Computed values

At the PBEsol level, rhombohedral KLi2Sb (R-3m) shows a bulk modulus B0 of 17 GPa.
At the MACE-MPA-0 (machine-learned potential) level, monoclinic Cu2CdSnS2Te2 (C2) shows a bulk modulus B0 of 47 GPa.
According to SevenNet-l3i5 (machine-learned potential), monoclinic Rb2Na2ThO4 (C2/m) has a bulk modulus B0 of 39 GPa.
At the PBEsol level, cubic CaLiLuIn (F-43m) shows a bulk modulus B0 of 42 GPa.
At the PBEsol level, monoclinic ordered Cd0.2Zn0.8Se0.8Te0.2 (Cm) shows a bulk modulus B0 of 58 GPa.
According to PBEsol, tetragonal MoGeSi (P4/mmm) has a bulk modulus B0 of 199 GPa.
At the PET-MAD-S 1.6 (machine-learned potential) level, orthorhombic Al4NP2As (Pmm2) shows a bulk modulus B0 of 94 GPa.
According to PBEsol, trigonal ScGa5N6 (P3m1) has a bulk modulus B0 of 177 GPa.
According to PBEsol, tetragonal VSiSb (P4/nmm) has a bulk modulus B0 of 142 GPa.
At the PET-OMat-S+D3(BJ) (machine-learned potential) level, rhombohedral InGa5TlSb7 (R3m) shows a bulk modulus B0 of 46 GPa.
At the PBEsol level, Sc3AlB8 (P6/mmm) shows a bulk modulus B0 of 202 GPa.
According to HSE06, CaMnCoP2 (I-4m2) has a bulk modulus B0 of 100 GPa.